{"compound": "Nb2MoAl9", "space_group": "C2/m", "system": "neutral Nb-on-Al antisite (site 3 of 5), 36-atom cell, from the pure elements", "method": "GGA-PBEsol", "E_f [eV]": 1.75}
{"compound": "YPt2Al", "space_group": "R-3m", "system": "neutral Pt vacancy, 32 atoms per supercell, pure elements as reference", "method": "r2SCAN+SOC", "remark": "doubtful: it includes the strain energy of another functional's geometry", "E_f [eV]": 1.51}